DFT results

* OH-terminated a-WO3 (4.1 OH/nm²) as a model for tungsten native oxide, reaction O-H* + Mo(MeCp)(CO)2(NO) → O-Mo(CO)2(NO)* + MeCpH (Mo(MeCp)(CO)2(NO) = dicarbonyl(methylcyclopentadienyl)(nitrosyl)molybdenum), 1.46 nm² of surface per supercell: r2SCAN+rVV10 (remark: one patch of a glass that a learned potential made) H-C distance at the transition state (a bond that the reaction forms) 1.35 Å, Mo-O distance at the transition state (a bond that the reaction forms) 3.22 Å, O-H distance at the transition state (a bond that the reaction breaks) 1.34 Å, Mo-C distance at the transition state (a bond that the reaction breaks, shortest of 5) 2.35 Å, Mo-C distance at the transition state (a bond that the reaction breaks, longest of 5) 2.40 Å, lower bound on the transition state's imaginary frequency 1084 cm-1
* amorphous SiO2 with 4.1 OH·nm⁻² following the surface reaction O-H* + Ru(cymene)(chd) → O-Ru(cymene)(chd·H)*, reaction Ru(cymene)(chd·H)* + H2 → RuH(cymene)* + chd·H2, 1.45 nm² of surface per supercell: r2SCAN+rVV10 (remark: a structure isn't fully relaxed; one patch of a glass that a learned potential made; the precursor's own reaction is doubtful; the slab has a lower form) H-C distance at the transition state (a bond that the reaction forms) 1.59 Å, Ru-H distance at the transition state (a bond that the reaction forms) 1.63 Å, H-H distance at the transition state (a bond that the reaction breaks) 1.13 Å, lower bound on the transition state's imaginary frequency 914 cm-1
* amorphous Al2O3 with 7.2 OH per nm², carrying the product of O-H* + RuCpEt(CO)2 → O-RuEt(CO)2* + CpH, reaction RuEt(CO)2* + H2 → RuH(CO)2* + C2H6, 1.11 nm² of surface per supercell: r2SCAN+rVV10 (remark: one patch of a glass that a learned potential made; the precursor's own reaction is doubtful; the slab has a lower form) H-C distance at the transition state (a bond that the reaction forms) 1.72 Å, Ru-H distance at the transition state (a bond that the reaction forms) 1.63 Å, H-H distance at the transition state (a bond that the reaction breaks) 1.11 Å, Ru-C distance at the transition state (a bond that the reaction breaks) 2.23 Å, lower bound on the transition state's imaginary frequency 796 cm-1, zero-point correction to the transition-state energy (relative to the separated reactants) 0.12 eV